r2SCAN ΔSCF predicts that the C_O-H_i complex in m-zirconium dioxide (charge +1, on the O site with 3 Zr at 2.05 to 2.16 Å, atom: Zr with 6 O at 2.08 to 2.23 Å and 1 C at 2.20 Å, 2.2 Å from the defect) (remark: such values missed their lab check, which had only other elements) has a ΔBE(Zr 3d) vs. defect-free bulk of -0.62 eV, an initial-state component of the zirconium 3d XPS chemical shift, referenced to the defect-free host of -0.35 eV and a final-state contribution to the Zr 3d core-level shift relative to the perfect crystal of -0.27 eV.